DFT results

With DD-PBE0 on HSE06 geometries, we obtain for the point defect v(N) in wurtzite aluminium nitride (charge -2, spin 1/2, about Cs symmetry, nucleus: N with 4 Al at 1.85 to 2.04 Å, 2.04 Å from the atom with the most spin) an a_iso(¹⁴N) of 14.5 MHz, a dipolar hyperfine coupling T of ¹⁴N (A∥ = A_iso + 2T) of 0.98 MHz, an e²Qq/h (¹⁴N) of 0.33 MHz and an atomic spin population (Voronoi partitioning) of 0.040 electrons.

Calculations on substitutional Au on the Si site at the 30° Shockley partial dislocation in elemental silicon (Fd-3m) (Burgers vector 1/6⟨112⟩, line along ⟨110⟩, glide plane (111), core structure: glide set, with its core atoms paired along the line, one defect per 15.4 Å of line) with HSE06 on r²SCAN geometries (remark: the same calculation in r2SCAN missed its lab check) yield a defect–dislocation binding energy at E_F = E_V + 0.16 eV, positive for attraction of 1.28 eV and a defect–dislocation binding energy at E_F = E_V + 1.11 eV, positive for attraction of 1.61 eV.

With BEEF-vdW on rescaled rev-vdW-DF2 geometries, we obtain for O at a subsurface interstitial site of the Al/Rh-terminated RhAl(110) surface (most favorable subsurface site in the 2.15–4.3 Å depth range for the most weakly adsorbed atom at a coverage of 10.6 O atoms per nm² (8 per supercell), the rest left on the surface) (remark: the same calculation in rev-vdW-DF2 missed its lab check on pure metals; the layer reconstructs the surface, and other reconstructions may be lower; a whole plane shifted sideways, so it may depend on the slab's size) an energy relative to adsorbed O of 4.01 eV.

Calculations on gaseous InMe2Ph⁻ (doublet, anion of: dimethyl(phenyl)indium) with ωB97X-D3(BJ) yield an In(center)–C(ligand) distance of 2.223 Å, a smallest C–In–C bond angle of 106 deg and a largest ∠C–In–C of 112 deg.